DFT results

Ag3 Au4 Pd1, (100) thin film, ~10 Å slab cut parallel to {110} of the tetragonal parent structure, with Cu occupying the outermost Ag sites by HISS → electron work function 4.86 eV
Ge6 Pb1 Si4 Sn1 (C2) by PET-OMat-S (machine-learned potential) → formation enthalpy 0.11 eV atom⁻¹
B1 Pd2 (Pnnm), Bi-on-Pd substitution (Bi_Pd), 1/16 substitution by DFT-PBEsol → average DOS within approximately ±0.4 eV of the Fermi level 0.259 states/eV per atom
S1 Sb6 Se6 Te2 (Cm) by rev-vdW-DF2 → volume per atom 28.2 Å³/atom
V3Cr2Al2 (R-3m), (11-20) surface, 10.5 Å film by DFT-PBEsol → electron work function 4.60 eV
CaMgIn (P4/nmm), (100) surface, 13.3 Å film by BEEF-vdW (remark: doubtful) → average DOS within approximately ±0.2 eV of the Fermi level 0.587 states/eV per atom
ThSi2-type YSi2 (I41/amd), Ce substituting for Y, 1 in 10 by r2SCAN-L → average DOS within approximately ±0.4 eV of the Fermi level 0.617 states/eV per atom
Hf3 Si1, (111) thin film, thickness ~7 Å, Nb replacing the outermost Hf atoms by rMGGAC → electron work function 4.45 eV
ordered NbMo₁.₅W₀.₅CrN₂ (I4mm) by SevenNet-l3i5 (machine-learned potential) → formation enthalpy -0.52 eV atom⁻¹
Mg1 N1 Ni1 Rh2 (P4/mmm), Mn-on-Ni substitution (Mn_Ni), 1/6 substitution by DFT-PBEsol → length of lattice vector a 4.050 Å, lattice parameter c 3.721 Å, average distance from the impurity site to the 2 nearest atoms 1.882 Å, ΔV_atom/V_atom 0.379 %
ordered Ga₀.₄Al₀.₆P₀.₂As₀.₈(11-20) slab (R3m), film 8.0 angstroms in thickness by r2SCAN+rVV10 → ionization potential (IP) 5.55 eV
N2 Si1 (Pa-3), Cr-on-Si substitution (Cr_Si), 1/16 substitution by sX-LDA → calculated energy gap between occupied and unoccupied states 0.316 eV, total spin moment per cell 2 μB, largest atomic spin magnetic moment 2.801 μB
SrCaPtAl (R3m) by DFT-PBEsol → volume per atom 30.6 Å³/atom
Al1 In1 La1 (P-6m2) by vdW-DF3-opt1 → calculated electronic band gap 0.00 eV
Al1 Mo1(001) slab (Fd-3m), film 7.7 angstroms in thickness by r2SCAN+SOC (remark: doubtful: it includes the strain energy of another functional's geometry) → surface energy 2.53 J/m2
Co2 Ir1 W1, (010) thin film, film thickness ca. 9 Å, Miller–Bravais indices {10-10} in the underlying hexagonal lattice by hybrid DFT (HSE06) → average DOS within approximately ±0.2 eV of the Fermi level 0.400 states/eV per atom, electron spin polarization in an energy window around EF -12.74 %, largest atomic spin magnetic moment 1.811 μB
InAl2B3N6 (Cm), neutral N vacancy (site 1 of 6), 36-atom cell by MGGAC → total spin moment per cell 1 μB, largest atomic spin magnetic moment 0.175 μB
ordered Sc₀.₅Al₀.₅N (Pmc2₁) by DFT-PBEsol (remark: doubtful) → length of lattice vector a 3.397 Å, length of lattice vector b 6.101 Å, lattice parameter c 4.519 Å, mean nearest-neighbour (NN) distance of aluminum for a coordination number of 4 1.940 Å
Mn1 Se6 Sr2 Ti1 (P-3m1) by TM (remark: doubtful: it includes the strain energy of another functional's geometry) → formation enthalpy -1.28 eV atom⁻¹
ordered Cd₀.₅Hg₀.₅S(110) slab (I-42d), film 6.2 angstroms in thickness by DFT-PBEsol → calculated minimum direct energy gap 1.283 eV
In2Po5, Zn substituting for In in a sheet, 1 in 10 by DFT (r2SCAN) → length of lattice vector a 4.454 Å, length of lattice vector b 17.21 Å, thickness d from the bottommost to the topmost atom 4.372 Å, average distance from the impurity site to the 4 nearest atoms 2.786 Å, relative change in area per atom -1.116 %
Rb2LiAlH6 (Fm-3m), (110) surface, 8.4 Å film by DFT (LDA) (remark: doubtful: it includes the strain energy of another functional's geometry) → surface energy 0.53 J/m2
Y4Rh2Au (R-3m), (10-11) surface, 4.1 Å film by DFT (r2SCAN) (remark: doubtful) → average DOS within approximately ±0.2 eV of the Fermi level 1.007 states/eV per atom
Nb1 Rh5 Zr6(001) slab (Immm), film 20.6 angstroms in thickness by DFT (r2SCAN) → surface energy 1.61 J/m2
Cs4Cl3Br (Pm-3m), neutral Cs vacancy (next to 2 Br and 4 Cl), 32-atom cell by DFT (LDA) (remark: doubtful) → total spin moment per cell 0.978 μB
Cr1 Fe1 Y2 (R3m), Mn-on-Cr substitution (Mn_Cr), 1/7 substitution by hybrid DFT (HSE06) → average DOS within approximately ±0.4 eV of the Fermi level 0.695 states/eV per atom
Cu1 Ru3 Ti4 (Pmmm), Ta-on-Ti substitution (Ta_Ti) (next to 4 Cu and 4 Ru), 1/16 substitution by r2SCAN+SOC (remark: doubtful: it includes the strain energy of another functional's geometry) → substitution energy E_sub 0.49 eV
Cl8 N1 W2 (P-1) by DFT (r2SCAN) → average DOS within approximately ±0.4 eV of the Fermi level 0.484 states/eV per atom
Hf1 Mo1 N6 Ti4 (C2/m), neutral N vacancy defect (Vac_N) (next to 2 Hf and 4 Ti), supercell size: 36 atoms by DFT-PBEsol → average DOS within approximately ±0.4 eV of the Fermi level 0.411 states/eV per atom
Co6 Sc1 Ti5 (Immm) by DFT (r2SCAN) → volume per atom 13.7 Å³/atom
Hf3ZrS8 (R-3m) by r2SCAN+D3(BJ) → formation enthalpy -1.88 eV atom⁻¹
CaAu7 (Fm-3m), neutral Ca vacancy, 32-atom cell, Au-rich by hybrid DFT (HSE06) (remark: doubtful: it includes the strain energy of another functional's geometry) → formation enthalpy 0.32 eV